Simulation summary

anti-K2NiF4-type Ba<sub>4</sub>As<sub>2</sub>O, (100)-plane biaxial strain: +2.4% by PBEsol -> conduction-band effective mass 0.21 m₀